First-principles data

At the r2SCAN+rVV10 level, ZnEt2 adsorbed on 4H-SiC(0001), with one OH on each top Si atom (intact molecule, surface coverage 0.56 nm^-2) (remark: an idealized termination) shows a shortest nonbonded Zn···O distance between adsorbate Zn and surface O of 3.30 Å.
According to transition-state theory on optB88-vdW//r2SCAN+rVV10, the reaction [C2H5O]* + Hf(NMe2)4 → NMe2* + [C2H5O]Hf(NMe2)3 (Hf(NMe2)4 = tetrakis(dimethylamido)hafnium) at a full inhibitor layer of ethanol (bound by EtOH + OH* → C2H5O* + H2O; 4.1 per nm²), less one molecule per cell, on a-TiO2 with an OH site density of 4.1 sites/nm² (1.46 nm² supercell, gas pressure 10 Pa) (remark: not checked against measurements; in the adsorbed product the ligand only bridges to the surface; one patch of a glass that a learned potential made; with estimated vibrations) has an E_a for desorption of the gaseous product (Arrhenius, 250 °C) of 1.67 eV and a log10 of the first-order rate constant for desorption of the gaseous product in s⁻¹ at 250 °C of 6.0.
At the rev-vdW-DF2 level, the reaction WH2(Cp)* → WH(Cp)* + H* on W(110) (remark: this method puts whole depositions too far uphill) shows a reaction energy E_rxn, non-interacting separate adsorbates of -0.16 eV.
According to G0W0@r2SCAN + r2SCAN relaxation energies, substitutional antimony on the cadmium site (Sb_Cd) in hawleyite (cadmium sulphide) (remark: a charge may not be stable; an unsure finite-size correction; not converged with the cell's size; not checked against measurements) has a (3+/2+) charge transition level above the VBM of 0.39 eV.
At the r2SCAN+rVV10 level, the etch step CHF3(g) → CHF2 (on 1 S) + F (on 2 Mo) (CHF3 breaking its C-F bond) on monolayer MoS2, with one top S in 16 missing (1.40 nm² cell) shows a zero-point correction to the activation barrier from the adsorbed state of -0.08 eV, a change in zero-point energy from the separated reactants to the transition state of -0.07 eV, a ZPE correction to the adsorption energy before reaction of 0.01 eV and a zero-point energy correction to the reaction energy, from separated reactants to product of -0.02 eV.
At the transition-state theory on r2SCAN+rVV10 level, the reaction RuO4 → RuO4* (in which the surface's Si-N bond parts) at a full inhibitor layer of trichloro(propyl)silane (bound by Si(nPr)Cl3 + H* → SiC3H7Cl2* + HCl; 2.6 per nm²) on amorphous Si3N4 with 4.3×10¹⁴ cm⁻² NH2 and 4.3×10¹⁴ cm⁻² NH (1.16 nm² supercell, gas pressure 10 Pa) (remark: not checked against measurements; from a constrained structure, not a true saddle; its edge-sharing tetrahedra may be unusually reactive; its electronic state is in doubt; one patch of a glass that a learned potential made; the slab has a lower form; with estimated vibrations) shows a log₁₀ of the Arrhenius prefactor for the surface reaction starting from the adsorbed state, in s⁻¹, at 250 °C of 12.3 and a log10 of the rate constant from the adsorbed state in s⁻¹ at 250 °C of -26.6.
According to r2SCAN+rVV10, a t-ZrO2 (112) slab in vacuum (P42/nmc, 8 cation layers) (3.6 x 3.6 x 5.2 Å reference cell for hkl, uncovered surfaces) (remark: not checked against measurements) has an E_rel of the parent crystal (reference: bulk monoclinic P21/c) of 60.9 meV per cation.
At the HSE06 on r2SCAN+rVV10 geometries level, wurtzite Ga0.75Sc0.25N with Lu on 8.33% of the cation sites (stress-free, one quasi-random Ga32Sc12Lu4N48 cell) (remark: this method missed its lab check) shows a calculated band-gap energy (counting any defect levels) of 3.6 eV.
According to HSE06 (partly with r2SCAN force constants) + T-matrix and Boltzmann transport, substitutional calcium on the germanium site (Ca_Ge) in zinc blende Ge0.5Si0.5 [No. 216] (ordered model, q = -2, Ca relaxed off-site, without phonon–carrier scattering, n_def = 1×10²⁰ cm⁻³) (remark: the same calculation in r2SCAN missed its lab check on dopants that give free carriers; from a small supercell, whose images affect the defect strongly; the real, disordered material conducts heat much less well) has a mean phonon relaxation rate due to defect scattering at 0.5 THz of 0.083 ns⁻¹, a mean phonon relaxation rate due to defect scattering at 1 THz of 1.5 ns⁻¹, a mean phonon relaxation rate due to defect scattering at 1.5 THz of 13 ns⁻¹, a mean phonon relaxation rate due to defect scattering at 2 THz of 160 ns⁻¹, a mean phonon relaxation rate due to defect scattering at 3 THz of 160 ns⁻¹ and a mean phonon relaxation rate due to defect scattering at 4 THz of 120 ns⁻¹.
At the scalar-relativistic r2SCAN level, an isolated pair of neutral N and Si atoms (lowest electronic state found, positive if the Si end is positive) (remark: the basis may hold a barely bound electron too tightly) shows a net electric dipole at a pair distance of 0.15 Å of -1.91 D.
At the r2SCAN+rVV10//rev-vdW-DF2 level, the reaction AlI3(a) → AlI2(a) + I(a) on Al-terminated γ-TiAl(110) (remark: the same calculation in rev-vdW-DF2 missed its lab check; it probably has a faster way to split; no saddle was found on the path; the slab's lower magnetic state isn't used; a reactant or product has no intact minimum) shows an apparent barrier along the proposed path, referenced to the gas-phase reactant of -2.41 eV.
At the r²SCAN level, a Ga atom (bonded to 5 O; 3.90 Å from the defect) at an O vacancy (charge 0; the missing O was bonded to 4 In; nearest metals In at 1.7 Å, In at 1.9 Å, In at 2.4 Å, In at 2.7 Å and In at 3.6 Å) in amorphous oxide with a metal composition of In:Ga:Zn = 2:1:1 (remark: such values missed their lab check; a learned potential made the glass) shows a quadrupole interaction constant C_Q of the ⁷¹Ga nucleus of 9.3 MHz and an EFG asymmetry parameter η of 0.35.